Simulation summary

hexagonal yttria in P-3m1, uniaxially strained by +2.25% along [1-100], zero transverse strain | HSE06 | theoretical VBM–CBM gap: 5.61 eV; vs experiment: unstrained Y2O3 (Ia-3): band gap = 5.5 eV
Bi2TiO5 (bismuth titanium oxide) in Cmc21 | PET-OMat-S (machine-learned potential) (remark: without LO-TO splitting) | maximum zone-center phonon frequency (no LO-TO splitting): 835 cm-1